Task: estimate the optB88-vdW result for W2Mo2Te3SSe4 in Pm (remark: doubtful).
Answer: me* 0.60 m_e

Q: What does PBEsol give for K4I2BrCl in I4/mmm?
A: The transverse wave speed cT in a polycrystalline solid is 1.611 km/s and the elastic Debye temperature θD is 165.8 K.